Simulation summary

| formula | system | method | remark | mean energy of the third-lowest majority-spin Ce f level in the conduction band (above the valence band edge) [eV] | bottom of the third-lowest majority-spin Ce f level in the conduction band (above the valence band edge) [eV] | top of the third-lowest majority-spin Ce f level in the conduction band (above the valence band edge) [eV] | filling of the third-lowest majority-spin Ce f level in the conduction band [%] | share on Ce of the third-lowest majority-spin Ce f level in the conduction band [%] |
|---|---|---|---|---|---|---|---|---|
| InGaZnO4 in the R3m structure with 25% Ce occupancy of the In positions (dopant density 3.1×10²¹ cm⁻³) | crystal with Ga and Zn in separate layers, periodic array of neutral dopants, at the undoped r2SCAN lattice, no spin-orbit coupling | r2SCAN | not checked against measurements; dopant states pin the Fermi level, so the carrier count is an estimate | 4.39 | 4.11 | 4.57 | 0.0 | 93 |